First-principles data

A surface O atom (bonded to H and 2 Al, and to Ti of the adsorbate; 0.1 Å above the adsorbate-free surface's top heavy atom; one of 2 alike) beside the adsorbed product of the step O-H* + Ti(OiPr)4 → O-Ti(OiPr)3* + iPrOH on hydroxylated α-Al2O3(0001) slab carrying 15.3 bridging OH groups per square nanometer of surface (adsorption density 0.73 nm⁻²) was studied in r²SCAN ΔSCF on r²SCAN+rVV10 geometries (remark: its lab check passed, but had no case like this; the product may have lower forms), where its O 1s BE (vs. E_vac of the adsorbate-free surface, one-point calibration to experiment) equals 536.03 eV, its O 1s BE shift from the substrate signal equals 1.79 eV, its O 1s XPS shift due to initial-state effects, measured from the substrate's own peak equals 1.36 eV and its O 1s final-state shift vs. the substrate line equals 0.43 eV.

A surface O atom (bonded to H and Si, and to Hf of the adsorbate; level with the adsorbate-free surface's top heavy atom) beside the adsorbed product of the step O-Hf(OMe)3* + H2O → O-Hf(OH)(OMe)2* + MeOH (earlier: Hf(OMe)4 monomer binds at O-H and loses OMe as MeOH) on α-cristobalite SiO2(101) with 4.9 single silanols per nm² (coverage 0.61 per nm²) was studied in r²SCAN ΔSCF on r²SCAN+rVV10 geometries (remark: its lab check passed, but had no case like this; the product may have lower forms), where its O 1s BE (vs. E_vac of the adsorbate-free surface, one-point calibration to experiment) equals 539.58 eV, its O 1s BE shift from the substrate signal equals 1.61 eV, its O 1s XPS shift due to initial-state effects, measured from the substrate's own peak equals 1.33 eV and its O 1s final-state shift vs. the substrate line equals 0.28 eV.

Within HSE06 ΔSCF on r²SCAN+rVV10 geometries, a surface O atom (bonded to W of the adsorbate; 2.8 Å above the adsorbate-free surface's top heavy atom) beside reacted WF6 (split into F5OW (with O from the slab, on Hf) and F (on Hf)) on bare monoclinic-phase HfO2 (001) substrate (adsorption density 0.95 nm⁻²) (remark: its lab check passed, but had no case like this; the surface is metastable, as it has a lower form; other products may be lower; less sure, as electrons probably drifted into a level that the hole pulls down) is found to have an O 1s BE (vs. E_vac of the adsorbate-free surface, one-point calibration to experiment) of 538.55 eV and an O 1s BE shift from the substrate signal of 2.50 eV.